PtPdNi₂Ge₄ (space group No. 6), -3% axial strain along [001] at fixed cross-section
functional: r²SCAN
electronic density of states near the Fermi level (within about 0.2 eV): 0.260 states/eV per atom

rock salt InSb (space group No. 225)
functional: PBEsol+D3(BJ)
electronic density of states near the Fermi level (within about 0.2 eV): 0.582 states/eV per atom
mean magnitude of the group velocity on the Fermi surface: 10.32 10⁵ m/s